Formula & Space group & Method & Bulk modulus [GPa] \\
\hline
ZrTa3C4 & C2/m & r2SCAN & 310 \\
Cu$_2$NiMnO$_4$ & P2/m, monoclinic & r²SCAN+U & 159 \\
Cd$_2$AuInSe$_2$S$_2$ & Cm, monoclinic & r²SCAN+rVV10 & 44 \\
Sc4Ir7Ge6 & Im-3m & r2SCAN & 193 \\
HfMoNi$_6$ & P-6m2, hexagonal & r2SCAN & 225 \\
Hf$_3$ZrN$_4$ & R-3m, rhombohedral & r2SCAN & 276 \\
KLi2BN2 & I4/mmm & r2SCAN & 60 \\
Mg15Hf48FeN16 & Fmm2 & r2SCAN & 124 \\
NbS & P-6m2 & PBEsol & 199 \\
IrAl$_{31}$Bi$_{16}$Sb$_{16}$ & C2, monoclinic & r²SCAN+rVV10 & 52 \\
BaSr$_7$Mn$_4$Ge$_8$O$_4$S$_{24}$ & Cm, monoclinic & r2SCAN & 45 \\
Ba3YRu2O9 & P63/mmc & r2SCAN & 130 \\
CdZr(AsO4)2 & C2/m & r²SCAN+rVV10 & 67 \\
O3-NaVO$_2$ & - & r²SCAN+U & 127 \\
Pb5ZrTi4O15 & Cmm2 & r²SCAN+rVV10 & 106 \\
AgPb11Sn4Te16 & I4/mmm & PBEsol & 45 \\